Computed values

When triclinic Eu₂VO₄(CO₃) (P1̄, #2) is calculated with r²SCAN, the net magnetic moment μ is 1.18 Bohr magnetons per atom.

We ran r²SCAN+U on rhombohedral SrU(BO₃)₂ (R3̄, #148) and found that its net magnetic moment μ is 0.20 Bohr magnetons per atom.

We ran r²SCAN on triclinic Li₃Cu₂W₄O₁₆ (P1, #1) and found that its net magnetic moment μ is 0.00 Bohr magnetons per atom.

When tetragonal MnNiGa₂ (P4/mmm, #123) is calculated with r²SCAN, the net magnetic moment μ is 0.76 Bohr magnetons per atom.

When hexagonal UCoAl (P6̄2m, #189) is calculated with r²SCAN, the net magnetic moment μ is 0.55 Bohr magnetons per atom.

We ran r²SCAN on CuRu2O6 (P42/mnm) and found that its net magnetic moment μ is 0.00 Bohr magnetons per atom.

We ran r²SCAN+U on Na3LiPu2O6 (C2/m) and found that its net magnetic moment μ is 0.00 Bohr magnetons per atom.

We ran r²SCAN on orthorhombic Fe₅Co₆Ga (Immm, #71) and found that its net magnetic moment μ is 2.07 Bohr magnetons per atom.

We ran r²SCAN on rhombohedral Nb₂VFe₃ (R3̄m, #166) and found that its net magnetic moment μ is 0.00 Bohr magnetons per atom.

We ran r²SCAN+rVV10 on monoclinic Co₂HfNb₄Se₁₂ (C2/m, #12) and found that its net magnetic moment μ is 0.03 Bohr magnetons per atom.

When tetragonal TlSrLaCuO₅ (P4mm, #99) is calculated with r²SCAN+U, the net magnetic moment μ is 0.00 Bohr magnetons per atom.

When Ti4AuAlC2 (P-6m2) is calculated with r²SCAN, the net magnetic moment μ is 0.05 Bohr magnetons per atom.